Calculated properties

r2SCAN predicts that YCoNi [Imma] has a formation energy of -0.21 eV per atom.
VASP (PBEsol with hybrid band edges) gives Cu-doped CdTe (10^17 cm⁻³) grown at 700 °C with an anion share of 0.9 a log10 of the holes per cm³ of 16.62, an acceptor level of 0.143 eV, a log10 of the compensating charge per cm³ of 14.61 and a supersaturation of -0.596 eV.
Our DFT code (PBEsol) predicts that Si: silicon with 1 Ga added and 3 Si removed, structure d5f296 has an energy from the start of -0.52 eV.
r2SCAN gives Na2SbF5 [P1] a density of 3.61 g/cm³ and an energy above competing phases of 44 meV/atom. When Na2SbF5 (orthorhombic, P212121) is measured, the density is 3.541 g/cm³ (X-ray).
PBE gives the (11-21) surface of RbAuTe [P63/mmc] a surface energy of 0.21 J/m².
r²SCAN+rVV10 predicts that the BaInSiH (0001) surface [R-3m] has a surface energy of 0.40 J/m².
r2SCAN gives Cu4Zn4Sc2S9 [P3m1] a formation energy of -1.05 eV per atom.
r²SCAN (on a learned potential's structures, which DFT didn't relax again where its forces were small, with any size correction from that potential's own relaxations) predicts that HoOCl [P4/nmm] has a migration barrier for interstitial Cu of 0.83 eV.
r²SCAN+rVV10 predicts that Ce2H(NH2)N2 [Pm] has a Debye mean of the sound speeds of 3.07 km/s, a highest sound speed in any direction of 5.89 km/s, a lowest sound speed in any direction of 2.23 km/s, an acoustic impedance of a polycrystal of 29.0 MRayl and a least lattice thermal conductivity at 300 K by Cahill's model of 1.01 W/(m K).
PBE gives the La3Tl5 (1 0 0) surface [Cmcm] a surface energy of 0.73 J/m².
r²SCAN+rVV10 predicts that TlSbO2 [I-4] has a volume of 18.8 Å³ per atom.
r²SCAN+rVV10 predicts that the Sc3SnB (2 1 0) surface [Pm-3m] has a surface energy of 1.94 J/m².
r²SCAN+rVV10 predicts that the Cs2YbI4 (1 1 4) surface [I4/mmm] (remark: perhaps lowered by a distortion) has a surface energy of 0.33 J/m².
PBE predicts that inverse perovskite Ba3PbO [Pm-3m] has a density of 6.28 g/cm³, an energy above competing phases of -45 meV/atom, a cohesive energy of 3.73 eV/atom and a states at Fermi level of 0.04 per eV per atom.
r2SCAN gives Ta4Hg2C3 [P-3m1] a volume of 14.2 Å³ per atom.
r²SCAN+rVV10 gives Hf2Bi [I4/mmm] a density of 13.66 g/cm³, an energy above competing phases of 77 meV/atom, a cohesive energy of 5.47 eV/atom and a states at Fermi level of 0.74 per eV per atom.